Calculated properties

* NCCN* → CCN* + N* on Ir(211): harmonic transition-state theory on RPBE//rev-vdW-DF2 log10 of the forward rate constant in s⁻¹ (200 °C) 8.1, log10 of the forward rate constant in s⁻¹ (300 °C) 9.0, log10 of the forward rate constant in s⁻¹ (400 °C) 9.6, log10 of the backward rate constant in s⁻¹ (300 °C, per site at unit coverages) 2.3
* fcc aluminum, aluminum vacancy ($\mathrm{V_{Al}}$), in the energetically most favorable arrangement on its migration route: r²SCAN (remark: the same calculation in PBEsol missed its lab check) isotropic principal value of the elastic dipole (positive if it expands the crystal) -2.4 eV
* the gas-phase reaction V(OMe)4 + H2O → V(OH)(OMe)3 + MeOH: r2SCAN-D4//PBE0-D3(BJ) (remark: not checked against measurements; the saddle lies below the separated products; the barrier from the reactants' complex may be much higher) activation enthalpy at 298 K (one step, from separated reactants) 7.1 kJ/mol
* gas-phase MoOCl$_{4}$ + AlI$_{3}$ ligand-exchange product complex before dissociation into MoOCl$_{3}$I and AlClI$_{2}$, calculated as a singlet: ωB97X-D3(BJ) Al-Cl distance (bond that the reaction forms) 2.19 Å, Al-Cl Mayer bond order (bond that the reaction forms) 0.81
* NMe3 adsorbed on Ru(0001), with a full layer of H in fcc hollows, coverage 0.99 per nm², intact: vdW-DF2 (remark: not checked against measurements) adsorption energy (negative if bound) -0.53 eV
* zinc-blende gallium antimonide (F$\bar{4}$3m, cubic), substitutional carbon on the antimony site ($\mathrm{C_{Sb}}$), -1 charge state, 1 × 10²⁰ defects per cm³, excluding phonon scattering by free carriers: HSE06 (partly with r2SCAN force constants) + T-matrix and Boltzmann transport (remark: the same calculation in r2SCAN missed its lab check on dopants that give free carriers) lattice thermal conductivity at 300 K (with only the defect's mass change) 29.6 W/(m K)
* CH$_{2}$CHCHCH$_{2}$ adsorbed on Rh(211), surface cell area 1.07 nm²: optB88-vdW//rev-vdW-DF2 mean adsorption energy per adsorbate (negative if bound) (0.9 per nm²) -2.78 eV, mean adsorption energy per adsorbate (negative if bound) (1.9 per nm²) -2.76 eV, mean adsorption energy per adsorbate (negative if bound) (2.8 per nm²) -2.41 eV, mean adsorption energy per adsorbate (negative if bound) (3.7 per nm²) -2.14 eV
* cubic diamond (carbon), nitrogen-vacancy pair ($\mathrm{N_{C}}$–$\mathrm{V_{C}}$), in the energetically most favorable arrangement on its migration route: PBEsol (remark: the same calculation in r2SCAN missed its lab check) relaxation volume (charge 0) -0.4 Å³
* the gas-phase dissociative electron attachment e⁻ + Ti(NH2)3(NMe2) → Ti(NH2)3 + NMe2⁻: PBE0-D3(BJ)//ωB97X-D3(BJ) (remark: not checked against measurements) thermochemical threshold energy at 0 K 2.67 eV
* an isolated pair of neutral P and Br atoms, lowest electronic state found, classical scattering by the repulsive part of the potential, by centre-of-mass energy: scalar-relativistic CCSD(T) (remark: not checked against measurements) momentum-transfer cross section (at 100 eV) 3.77 Å², momentum-transfer cross section (at 300 eV) 2.15 Å², momentum-transfer cross section (at 1000 eV) 1.05 Å²
* gaseous RhCl3, name: rhodium trichloride: ωB97X-D3(BJ) (remark: a ground state's spin is unsure) zero-point energy 0.100 eV
* a-SiCN:H with 39 at.% H (modeled as Si$_{36}$N$_{22}$C$_{28}$H$_{54}$), one H2O molecule, bottleneck of one cell, d(center–nearest atom) = 1.24 Å in the unperturbed host, guest–host d$_{min}$ = 1.76 Å for H···N: transition-state theory on r2SCAN+rVV10 (remark: not checked against measurements; the glass is a bond-switching model; for the intact gas, which may also react with the glass; uncertain by an order of magnitude or more; a real film may be far more permeable) log10 of the permeability in mol/(m s Pa) (that cell's, dilute gas, 200 °C) -24.7, log10 of the permeability in mol/(m s Pa) (that cell's, dilute gas, 400 °C) -21.9
* otherwise H-capped (000$\bar{1}$) surface of the 4H polytype of SiC, reaction H(g) + CH3* → CH4(g) (abstraction by a radical) at a surface C atom, H on an adjacent C atom, 0.98 nm² surface cell: r2SCAN+rVV10 zero-point correction to the activation barrier (from the adsorbed state) 0.04 eV, zero-point correction to the transition-state energy (relative to the separated reactants) 0.05 eV, zero-point correction to the adsorption energy before reaction 0.02 eV, zero-point correction to the reaction energy (from the separated reactants to the separated products) 0.16 eV
* wurtzite AlN with Er on 4.17% of the cation sites, stress-free, one quasi-random Al46Er2N48 cell, uniform polarization reversal through the layered hexagonal structure: PBEsol (remark: not checked against measurements) switching barrier 188.5 meV per formula unit, energy of the reversed state relative to the start, with the dopants left in place 0.0 meV per formula unit, spontaneous polarization (half the charge switched along c) 130.6 μC/cm²
* reaction CpH* → (Cp)* + H* on Si-terminated tetragonal MoSi2(112): rev-vdW-DF2 (remark: this method missed its lab check) activation barrier from the adsorbed reactant 1.19 eV, energy of the transition state relative to the gas-phase reactant -0.64 eV
* Y,Gd-codoped polar orthorhombic (Pca2_1) HfO$_{2}$ with Y on 6.25% and Gd on 6.25% of the cation sites and compensating vacancies on 3.12% of the O sites, zero external stress, random alloy modelled by one Hf$_{28}$Y$_{2}$Gd$_{2}$O$_{62}$ SQS: r2SCAN+rVV10 effective coordination number of Y 6.8, mean bond length of Y 2.287 Å, effective coordination number of Hf 6.5, mean bond length of Hf 2.124 Å, effective coordination number of Gd 6.8, mean bond length of Gd 2.314 Å